Calculated properties

Ti4N3 in I4/mmm, No. 139, pressurized to 7.5 GPa by GFN1-xTB (tight binding) => volume 10.2 Å³/atom
CoCu4Al2 in R-3m by PBEsol => formation energy -0.09 eV/atom
NiCo3Fe4 in I4/mmm, No. 139 by SOGGA11 => theoretical band gap 0.00 eV
Zn2Ag5Hg in I4/mmm, No. 139 by r2SCAN => volume 17.2 Å³/atom
SnNd2LaO in P4/mmm, No. 123, +2% (001) biaxial strain by HSE06 => volume 25.4 Å³/atom
Pd3Sb in Pm-3m, No. 221 by PET-OMat-S (machine-learned potential) => formation energy -0.37 eV/atom
C4I4S3 in P-1 by LDA => hole mass (harmonic mean over directions) 2.113 m_e
In7P5As2 in I-4m2 by r2SCAN => hole mass (harmonic mean over directions) 0.137 m_e
TaTiSi2 in R-3m, on the lattice of TaMoSi2 by PBEsol => theoretical band gap 0.00 eV
Ga4Zn3Sr2Si in P-4m2, No. 115, +0.8% (001) biaxial strain by PET-MAD-S 1.6 (machine-learned potential) => energy relative to the unstrained cell 0.644 meV/atom, mean in-plane stress, positive in tension 0.638 GPa
U2NiZnSn2 in P-6m2 by vdW-DF-cx => density of states within about 0.2 eV of the Fermi level 1.470 states/eV per atom, spin polarisation near the Fermi level 33.91 %, largest spin moment on one atom 2.164 μB
InWBa2O6 in Fm-3m, No. 225 by r2SCAN (remark: doubtful: the average over energy may be far from the value at the Fermi level itself, and can even change the other way) => density of states within about 0.2 eV of the Fermi level 0.794 states/eV per atom
C16H10ZnN4O2 in P-1, No. 2, uniaxial [100] strain of +1.2% by vdW-DF => theoretical band gap 2.59 eV
V6WFe in Amm2 by HISS => density of states within about 0.2 eV of the Fermi level 0.638 states/eV per atom
TiV4Cr in F-43m, on the lattice of TiV4W by PBEsol => mean distance to the nearest neighbour 2.595 Å, mean distance from the Cr site to its 16 nearest neighbours 2.914 Å
TiFe4Ir in F-43m, +2.4% uniaxial strain along [001], other dimensions held by PBEsol => energy relative to the unstrained cell 6.403 meV/atom, uniaxial stress, positive in tension 7.359 GPa
ScTa5 in P-62m, at 1 GPa by PET-OMAD-S (machine-learned potential) => volume 18.4 Å³/atom
Si3C4 in C2/m, +4.5% shear strain between [100] and [010] by r2SCAN => hole mass (harmonic mean over directions) 0.421 m_e, energy relative to the unstrained cell 12.90 meV/atom, shear stress 9.180 GPa
Nb3S2 in I4/mmm, No. 139 by rVV10 => volume 18.2 Å³/atom
Fe2Pd2Ni3 in C2/m, +0.8% biaxial strain in the (001) plane by PET-OMat-S (machine-learned potential) => energy relative to the unstrained cell 1.817 meV/atom, mean in-plane stress, positive in tension 2.974 GPa
Ga2ZnCuMg4 in R-3m, No. 166 by r2SCAN => volume 17.2 Å³/atom
Lu3PdNi2 in P4/mmm, +1% biaxial strain in the (100) plane by PBEsol => volume 18.1 Å³/atom
Co8Sn in I4/mmm, no spin by MGGAC => density of states within about 0.4 eV of the Fermi level 1.869 states/eV per atom
Al2Co3Si in P4/mmm, No. 123, spin-paired calculation by mBEEF (remark: doubtful: it includes the strain energy of another functional's geometry) => energy relative to the ferromagnetic start 98.23 meV per Co atom
InCu7O4 in C2/m by PBEsol => volume 13.8 Å³/atom
La4SiSbSe2 in Imma, No. 74 by mBEEF (remark: doubtful: it includes the strain energy of another functional's geometry) => formation energy -1.61 eV/atom
Cu3NiCo in Cm, No. 8, under +3.6% shear between [001] and [010] by MACE-MPA-0 (machine-learned potential) => energy relative to the unstrained cell 4.428 meV/atom, shear stress 3.384 GPa
TiZr2HfO8 in C222, No. 21, -3% (010) biaxial strain by HSE06 => theoretical band gap 4.90 eV
Hg2GeTe4 in I-4, No. 82 by PBEsol => volume 31.8 Å³/atom
magnesium nitride chloride in R-3m, No. 166 by LDA (remark: doubtful) => hole mass (harmonic mean over directions) 0.651 m_e
Ga7AlTe2Se6 in P3m1, -2% uniaxial strain along [1-100] by AK13 => hole mass (harmonic mean over directions) 0.342 m_e
IrRuZnGa in F-43m by CHGNet 0.3.0 (machine-learned potential) => volume 13.9 Å³/atom